Calculated properties

PBE run on NaMg4Sc in No. 216, neutral antisite Sc on the Na sublattice, 24-atom simulation cell, with respect to the elemental phases (remark: doubtful: it includes the strain energy of another functional's geometry) finished: formation enthalpy = -0.79 eV
r2SCAN run on CsCd4As3 in R-3m, neutral Cs vacancy, 32-atom cell, from the pure elements finished: formation enthalpy = 2.26 eV